DFT results

## gas-phase reaction ZnHEt → ZnH + Et
PBE0-D3(BJ) results
Zn-C distance to the leaving ligand in the reactant: 1.939 Å
total Wiberg-Mayer bond order to the leaving ligand: 0.51
relaxed force constant of the bond that breaks: 220 N/m
Bader charge on the leaving ligand in the reactant: -0.39 e
electronic dissociation energy to unrelaxed fragments: 322 kJ/mol